Simulation summary

bare W(110) slab, reaction [C4H9S]* + MoCl5 → Cl* + [C4H9S]MoCl4 at a full inhibitor layer of butanethiol (bound by BuSH → C4H9S* + ½ H2; 6.1 per nm²), 1.48 nm² supercell by optB88-vdW//r2SCAN+rVV10 (remark: not checked against measurements; other bonds change too) → energy change of reaction from isolated reactants to adsorbed products 0.47 eV
bare Cu(111) slab, (benzene)(1,3-cyclohexadiene)ruthenium adsorbed on a full inhibitor layer of butanethiol (bound by BuSH → C4H9S* + ½ H2; 6.1 per nm²), less one molecule per cell,, 1.48 nm² supercell by rev-vdW-DF2//r2SCAN+rVV10 (remark: not checked against measurements) → non-dissociative adsorption energy (negative if bound) -0.51 eV
a-HfO₂ with an OH site density of 6.7 sites/nm², full inhibitor layer of dichlorodimethylsilane (bound by SiMe2Cl2 + H* → SiC2H6Cl* + HCl), 1.19 nm² slab cell, inhibitor loading 3.3 molecules/nm² by r2SCAN+rVV10 (remark: one patch of a glass that a learned potential made) → mean d(Si-O) of the bonds to the surface 1.63 angstrom, mean Bader charge of the largest adsorbed fragment of a molecule 0.83 e, change in cell dipole moment relative to the uninhibited surface, positive with the positive end outward -0.28 e Å
bare Ru(0001) slab, reaction HfCl4 → HfCl3* + Cl* at a full inhibitor layer of butyltrihydroxysilane (bound by Si(nBu)(OH)3 → SiC4H11O3* + ½ H2; 5.1 per nm²), less one molecule per cell,, 1.57 nm² supercell, gas pressure 10 Pa by transition-state theory on optB88-vdW//r2SCAN+rVV10 (remark: not checked against measurements; from a constrained structure, not a true saddle; the rate leaves out the wait in a deeper state, so may be far too fast; the reference layer relaxed to a lower form; the top may be a constrained point on the way into the layer; with estimated vibrations) → common logarithm of the forward reaction rate coefficient (per second, from the adsorbed state) at 250 °C 3.6
wurtzite CoO(0001) with 5.7 bridging OH per nm² (a model of native cobalt oxide), bis(ethylcyclopentadienyl)ruthenium adsorbed on a full inhibitor layer of butylphosphonic acid (bound by BuPO3H2 → PC4H10O3* + H*; 2.8 per nm²), 1.40 nm² supercell, gas pressure 10 Pa by transition-state theory on HSE06-D3(BJ)//r2SCAN+rVV10 (remark: not checked against measurements; with estimated vibrations) → log10 θ_eq of the intact molecule at 250 °C, neglecting reactions -5.9
H-terminated Si₀.₅Ge₀.₅(100)-(2×1) (one H per dimer atom), reaction Ge-H* + SiCl4 → Ge-Cl* + SiHCl3, 1.22 nm² supercell, gas pressure 10 Pa by transition-state theory on r2SCAN+rVV10 (remark: this method missed its lab check on sticking probabilities; one random arrangement of the alloy) → Arrhenius activation energy for reaction from the adsorbed state (250 °C) 1.55 eV, base-10 logarithm of the Arrhenius A factor for reaction from the adsorbed precursor state in s⁻¹ at 250 °C 12.2, common logarithm of the forward reaction rate coefficient (per second, from the adsorbed state) at 250 °C -2.8, log10 of the reverse rate constant in s⁻¹ at 250 °C -2.2, log10 of the reactive uptake coefficient at 250 °C -16.4
methylated amorphous SiO2 (a model of SiOCH), with 2.8 Si-CH3 and 1.4 OH per nm², reaction Si(NCO)4 → SiC4N4O4(CH3)* (in which the surface's Si-C bond parts, with what it took from the surface in brackets), 1.45 nm² cell by optB88-vdW//r2SCAN+rVV10 (remark: not checked against measurements; one patch of a glass that a learned potential made; the slab may have a lower form) → energy change of reaction from isolated reactants to adsorbed products -1.22 eV
a-Al₂O₃ with an OH site density of 7.2 sites/nm², H2 adsorbed on a full inhibitor layer of trimethoxy(phenyl)silane (bound by SiPh(OMe)3 + H* → SiC8H11O2* + CH4O; 1.8 per nm²), 1.11 nm² supercell by optB88-vdW//r2SCAN+rVV10 (remark: r2SCAN+rVV10 missed its lab check on layers' densities and losses; one patch of a glass that a learned potential made; the slab has a lower form) → non-dissociative adsorption energy (negative if bound) -0.12 eV
a-MoO₃ surface (4.1 OH nm⁻²) representing the native oxide of molybdenum, reaction O-[C5H5N]* + MoO2Cl2 → O-MoOCl2(O[C5H5N])* at a full inhibitor layer of pyridine (bound by pyridine → C5H4N* + H*; 2.0 per nm²), less one molecule per cell,, 1.46 nm² supercell, gas pressure 10 Pa by transition-state theory on optB88-vdW//r2SCAN+rVV10 (remark: not checked against measurements; a lower path may exist; a structure isn't fully relaxed; from a constrained structure, not a true saddle; its electronic state is in doubt; one patch of a glass that a learned potential made; with estimated vibrations) → common logarithm of the forward reaction rate coefficient (per second, from the adsorbed state) at 400 °C -5.8
a-Si₃N₄ (F: 4.3 nm⁻², NH: 4.3 nm⁻²), bis(cyclopentadienyl)ruthenium adsorbed, 1.16 nm² supercell by HSE06-D3(BJ)//r2SCAN+rVV10 (remark: not checked against measurements; one patch of a glass that a learned potential made; the slab has a lower form) → non-dissociative adsorption energy (negative if bound) -0.78 eV
hydroxylated monoclinic ZrO2(-111), with 4.5 bridging OH per nm², carrying the product of O-H* + Mo(MeCp)(CO)2(NO) → O-Mo(CO)2(NO)* + MeCpH, reaction Mo(CO)2(NO)* + H2 → MoH(CO)2(NO)* + H* (with that H on an atom that held the fragment), 1.33 nm² supercell by r2SCAN+rVV10 (remark: not checked against measurements; the reference surface relaxed to a lower form) → surface reaction barrier starting from the adsorbed state 0.45 eV, saddle-point energy relative to the isolated reactants 0.38 eV, energy change of reaction from isolated reactants to adsorbed products -0.92 eV
bare Mo(110) slab, reaction CoCp2 → C10H9Co* + H* (by C-H scission; CoCp2 = bis(cyclopentadienyl)cobalt), 1.12 nm² supercell by optB88-vdW//r2SCAN+rVV10 (remark: r2SCAN+rVV10 missed its lab check on barriers; crowded by its periodic images; the adsorbed molecule has a nearly broken bond) → surface reaction barrier starting from the adsorbed state 0.55 eV
clean Ru(101̄0) surface versus an a-SiO₂ surface with 4.1 OH groups per nm², initial uptake of MoOCl4 with no inhibitor, precursor partial pressure 10 Pa by transition-state theory on rev-vdW-DF2//r2SCAN+rVV10 (no better than guessing on published processes) (remark: this method missed its lab check on sticking probabilities; first steps on ideal surfaces, not a film's selectivity; one patch of a glass that a learned potential made; the slab has a lower form; this approach missed its lab check on selectivity; uptake on Ru(10-10) may be too high) → log10 of the uptake selectivity for Ru(101̄0) over SiO₂ (ratio of rates) at 250 °C 2.3, log10 of the uptake selectivity for Ru(101̄0) over SiO₂ (ratio of rates) at 400 °C 2.9, log10 of the uptake selectivity for Ru(101̄0) over SiO₂ (ratio of rates) at 550 °C 3.2
pristine (100) surface of TiN, HfCl4 adsorbed on a full inhibitor layer of trimethoxy(propyl)silane (bound by Si(nPr)(OMe)3 → SiC5H13O2* + CH3O*; 1.7 per nm²), less one molecule per cell,, 1.78 nm² supercell by rev-vdW-DF2//r2SCAN+rVV10 (remark: not checked against measurements; its electronic state is in doubt) → non-dissociative adsorption energy (negative if bound) -3.22 eV
hydroxylated hexagonal La2O3(0001), with 10.0 OH per nm², tricarbonyl(trimethylenemethane)ruthenium adsorbed on a full inhibitor layer of aniline (bound by aniline + OH* → C6H6N* + H2O; 3.3 per nm²), 1.20 nm² cell, gas at 10 Pa by transition-state theory on ωB97M-V//r2SCAN+rVV10 (remark: not checked against measurements; the slab has a lower form; the surface has many forms, and lower ones may exist; with estimated vibrations) → log10 θ_eq of the intact molecule at 250 °C, neglecting reactions -7.0
disordered RuO₂ layer on Ru(0001), with 3.8 OH per nm² (a model of ruthenium's native oxide), reaction C4H9S* + H2 → BuSH + H* at a full inhibitor layer of butanethiol (bound by BuSH + OH* → C4H9S* + H2O; 3.8 per nm²), 1.57 nm² supercell by rev-vdW-DF2//r2SCAN+rVV10 (remark: r2SCAN+rVV10 missed its lab check on layers' densities and losses; its electronic state is in doubt; one patch of a glass that a learned potential made) → reaction energy from the separated reactants to the separated products, with the surface annealed 1.28 eV
bare Co(0001), reaction Ru(tmm)(CO)3 → Ru(tmm)(CO)2* + CO* (Ru(tmm)(CO)3 = tricarbonyl(trimethylenemethane)ruthenium) at a full inhibitor layer of butylphosphonic acid (bound by BuPO3H2 → PC4H10O3* + ½ H2; 5.4 per nm²), less one molecule per cell,, 1.47 nm² cell, gas at 10 Pa by transition-state theory on r2SCAN+rVV10 (remark: not checked against measurements; from a constrained structure, not a true saddle; the inhibitors move aside, over an unknown barrier; the top may be a constrained point on the way into the layer; with estimated vibrations) → base-10 logarithm of the Arrhenius A factor for reaction from the adsorbed precursor state in s⁻¹ at 250 °C 12.6, common logarithm of the forward reaction rate coefficient (per second, from the adsorbed state) at 250 °C -26.2
clean c-TaN(100), distorted, reaction Ru(dmbd)(CO)3 → C9H9O3Ru* + H* (by C-H scission, on the surface's metal atoms; Ru(dmbd)(CO)3 = tricarbonyl(2,3-dimethylbutadiene)ruthenium), 1.54 nm² supercell by optB88-vdW//r2SCAN+rVV10 (remark: r2SCAN+rVV10 missed its lab check on barriers; a structure isn't fully relaxed; includes a rearrangement of the surface; its electronic state is in doubt; other bonds change too; the adsorbed molecule has a nearly broken bond; the ideal slab's distortion is peculiar to this cell) → surface reaction barrier starting from the adsorbed state 1.12 eV